First-principles data

When the reaction Ni(tmeda)(C2H5)Cl* → Ni(tmeda)(C2H4)Cl* + H* on Al-terminated Ni2Al3(10-11) (tmeda: tetramethylethylenediamine) is calculated with rev-vdW-DF2 (remark: further bonds break past the saddle), the C–H distance in the transition state, breaking bond is 1.55 Å, the abs(ν$_{imag}$) at the TS, rigid slab is 1278 cm^-1, the net adsorbate charge at the transition state from Bader analysis is -3.05 e and the zero-point energy correction to the forward activation energy is -0.18 eV.

When Ca on Ga's site next to a vacancy of O in β-Ga2O3 (C2/m) (in its lowest form at each charge) is calculated with HSE06 hybrid DFT (remark: not checked against measurements), the ΔE^f (q = -1, E$_{F}$ = E$_{v}$, hydrostatic, ΔV/V$_{0}$ = -1.5%) is 109 meV, the ΔE^f (q = -1, E$_{F}$ = E$_{v}$, hydrostatic, ΔV/V$_{0}$ = +1.5%) is -118 meV, the E$_{form}$(ε$_{biax}$ = -2%) − E$_{form}$(ε$_{biax}$ = 0), (001) plane, q = -1, E$_{F}$ = E$_{V}$ is 96 meV, the E$_{form}$(ε$_{biax}$ = +2%) − E$_{form}$(ε$_{biax}$ = 0), (001) plane, q = -1, E$_{F}$ = E$_{V}$ is -282 meV, the change in defect formation energy at -1% strain under uniaxial stress along [100], charge state -1, Fermi level at the VBM is 49 meV and the change in defect formation energy at +1% strain under uniaxial stress along [100], charge state -1, Fermi level at the VBM is -54 meV.